{"formula": "TiBr₃", "case": "two-dimensional crystal, -1.5% uniaxial strain along a shortest lattice vector", "xc": "DFT-PBEsol", "density of states within about 0.2 eV of the Fermi level [states/eV per atom]": 0.478, "spin polarisation near the Fermi level [%]": 99.53, "largest spin moment on one atom [μB]": 0.772, "energy relative to the unstrained cell [meV/atom]": 0.873, "uniaxial stress, positive in tension [N/m]": -0.468}
{"formula": "tetragonal AlCuLa₂", "sg": "P4/mmm, #123", "case": "-1% uniaxial strain along [001]", "xc": "DFT-PBE", "density of states within about 0.2 eV of the Fermi level [states/eV per atom]": 0.873, "mean Fermi velocity [10⁵ m/s]": 3.177, "energy relative to the unstrained cell [meV/atom]": 0.430, "uniaxial stress, positive in tension [GPa]": -0.461}
{"formula": "trigonal Cu₂AsCl", "sg": "P3m1, #156", "case": "+2% biaxial strain in the (0001) plane", "xc": "DFT-PBEsol", "density of states within about 0.2 eV of the Fermi level [states/eV per atom]": 0.412, "mean Fermi velocity [10⁵ m/s]": 4.670, "energy relative to the unstrained cell [meV/atom]": 3.238, "mean in-plane stress, positive in tension [GPa]": 1.655}
{"formula": "SnCd2Se2Te", "sg": "P-3m1", "case": "on the lattice of SnGe2Se2Te", "xc": "DFT-PBE", "density of states within about 0.2 eV of the Fermi level [states/eV per atom]": 0.128}
{"formula": "tetragonal MoTiHf₂N₄", "sg": "P4mm, #99", "case": "at 3 GPa", "xc": "DFT-PBE", "density of states within about 0.2 eV of the Fermi level [states/eV per atom]": 0.485}
{"formula": "tetragonal Ni₃Pt₃Fe₂", "sg": "P4mm, #99", "case": "+2% uniaxial strain along [001], other dimensions held", "xc": "DFT-PBE", "density of states within about 0.2 eV of the Fermi level [states/eV per atom]": 0.885, "spin polarisation near the Fermi level [%]": -59.09, "largest spin moment on one atom [μB]": 3.061}
{"formula": "hexagonal Ba₃N", "sg": "P6₃/mcm, #193", "case": "-1% uniaxial strain along [0001]", "xc": "DFT-PBE", "density of states within about 0.2 eV of the Fermi level [states/eV per atom]": 0.767, "energy relative to the unstrained cell [meV/atom]": 0.833, "uniaxial stress, positive in tension [GPa]": -0.490}
{"formula": "tetragonal AuHf₂", "sg": "I4/mmm, #139", "xc": "DFT (LDA)", "density of states within about 0.2 eV of the Fermi level [states/eV per atom]": 0.379, "mean Fermi velocity [10⁵ m/s]": 4.790}
{"formula": "orthorhombic PdPtSi₂", "sg": "Pmn2₁, #31", "case": "+2% uniaxial strain along [010]", "xc": "DFT-PBE", "density of states within about 0.2 eV of the Fermi level [states/eV per atom]": 0.246, "energy relative to the unstrained cell [meV/atom]": 3.497, "uniaxial stress, positive in tension [GPa]": 3.335}
{"formula": "tetragonal ordered Hf₀.₅Zr₀.₅Si", "sg": "P4/mmm, #123", "xc": "DFT (r2SCAN)", "density of states within about 0.2 eV of the Fermi level [states/eV per atom]": 0.211, "mean Fermi velocity [10⁵ m/s]": 4.198}
{"formula": "cubic double perovskite MoCrSr₂O₆", "xc": "DFT (LDA)", "density of states within about 0.2 eV of the Fermi level [states/eV per atom]": 0.173, "spin polarisation near the Fermi level [%]": -95.50, "largest spin moment on one atom [μB]": 2.184}
{"formula": "hexagonal Co₆WTa", "sg": "P-6m2, #187", "xc": "DFT-PBE", "density of states within about 0.2 eV of the Fermi level [states/eV per atom]": 1.019}
{"formula": "W3Ag", "sg": "P2/m", "xc": "AM05", "density of states within about 0.2 eV of the Fermi level [states/eV per atom]": 0.699}